DFT results

1. half-Heusler MgCuSn, relaxed using the r2SCAN functional: LAK + Boltzmann transport with a constant mean free path (remark: the same calculation in r2SCAN missed its lab check) 295 K ordinary Hall coeff. (low field, − for electrons, + for holes) 1.96 ×10⁻¹⁰ m³/C
2. LaNiGa2 (space group Cmmm), geometry optimized at the r²SCAN level, axis convention a < c < b: PBEsol + Boltzmann transport with a constant mean free path (remark: the same calculation in r2SCAN missed its lab check; so anisotropic that a polycrystal's value can lie far from the mean) weak-field ordinary Hall coefficient at 295 K with the magnetic field along the a axis 2.02 ×10⁻¹⁰ m³/C, ordinary low-field Hall coefficient RH for B ∥ b at 295 K (negative for electrons) -0.019 ×10⁻¹⁰ m³/C, ordinary part of the weak-field Hall coefficient at 295 K for H//c (RH < 0 if electron-like) 0.905 ×10⁻¹⁰ m³/C, direction-averaged ordinary low-field Hall coefficient RH at 295 K (negative for electrons) 0.969 ×10⁻¹⁰ m³/C
3. Ta6S (space group P-1), geometry optimized at the r²SCAN level, axis convention a < c < b: HSE06 + Boltzmann transport with a constant relaxation time (remark: the same calculation in r2SCAN missed its lab check on Hall coefficients for a constant mean free path; the mean Hall coefficient's sign depends on the scattering that is assumed) direction-averaged ordinary low-field Hall coefficient RH at 295 K (negative for electrons) -8.55 ×10⁻¹⁰ m³/C
4. MoAs2 (space group C2/m), r2SCAN structure, axes b < c < a: r2SCAN + Boltzmann transport with a constant relaxation time (remark: this method missed its lab check on Hall coefficients for a constant mean free path; a component's sign depends on the scattering that is assumed; so anisotropic that a polycrystal's value can lie far from the mean) direction-averaged ordinary low-field Hall coefficient RH at 295 K (negative for electrons) -0.701 ×10⁻¹⁰ m³/C
5. AuCu3-type YTl3, relaxed using the r2SCAN functional: LAK + Boltzmann transport with a constant mean free path (remark: the same calculation in r2SCAN missed its lab check; the mean Hall coefficient's sign depends on the scattering that is assumed) 295 K ordinary Hall coeff. (low field, − for electrons, + for holes) 0.654 ×10⁻¹⁰ m³/C
6. La5Ni2Al3 (space group Cmcm), r2SCAN-relaxed structure, b < c < a: LAK + Boltzmann transport with a constant relaxation time (remark: the same calculation in r2SCAN missed its lab check on Hall coefficients for a constant mean free path; the mean Hall coefficient's sign depends on the scattering that is assumed) weak-field ordinary Hall coefficient at 295 K with the magnetic field along the a axis 1.88 ×10⁻¹⁰ m³/C, ordinary low-field Hall coefficient RH for B ∥ b at 295 K (negative for electrons) -4.47 ×10⁻¹⁰ m³/C, ordinary part of the weak-field Hall coefficient at 295 K for H//c (RH < 0 if electron-like) 0.871 ×10⁻¹⁰ m³/C, direction-averaged ordinary low-field Hall coefficient RH at 295 K (negative for electrons) -0.573 ×10⁻¹⁰ m³/C
7. Ni8Bi8SI (space group P4), relaxed using the r2SCAN functional: r2SCAN + Boltzmann transport with a constant mean free path (remark: this method missed its lab check; a component's sign depends on the scattering that is assumed; so anisotropic that a polycrystal's value can lie far from the mean) weak-field ordinary Hall coefficient at 295 K with the magnetic field along the a axis 0.582 ×10⁻¹⁰ m³/C, ordinary part of the weak-field Hall coefficient at 295 K for H//c (RH < 0 if electron-like) -14.0 ×10⁻¹⁰ m³/C, direction-averaged ordinary low-field Hall coefficient RH at 295 K (negative for electrons) -4.29 ×10⁻¹⁰ m³/C
8. Ti3Rh5 (space group Pbam), geometry optimized at the r²SCAN level, axis convention c < a < b: r2SCAN + spin-orbit coupling + Boltzmann transport with a constant mean free path (remark: the same calculation in r2SCAN missed its lab check) weak-field ordinary Hall coefficient at 295 K with the magnetic field along the a axis 5.04 ×10⁻¹⁰ m³/C, ordinary low-field Hall coefficient RH for B ∥ b at 295 K (negative for electrons) 0.209 ×10⁻¹⁰ m³/C, ordinary part of the weak-field Hall coefficient at 295 K for H//c (RH < 0 if electron-like) 4.54 ×10⁻¹⁰ m³/C, direction-averaged ordinary low-field Hall coefficient RH at 295 K (negative for electrons) 3.26 ×10⁻¹⁰ m³/C